[r²SCAN+rVV10] freestanding (111)-oriented monoclinic Hf0.5Zr0.5O2 (P21/c) thin film with a thickness of 5 cation layers, Hf and Zr in alternate planes, with 4 HF taken up on each face per 49 Å² cell (remark: not checked against measurements; sensitive to the arrangement of H): change from the bulk in the spacing between cation layers 2 and 3 (counted from the face with the higher vacuum level) = 0.2 %, change from the bulk in the spacing between cation layers 3 and 4 (counted from the face with the higher vacuum level) = 0.2 %, change from the bulk in the spacing between cation layers 4 and 5 (counted from the face with the higher vacuum level) = 0.0 %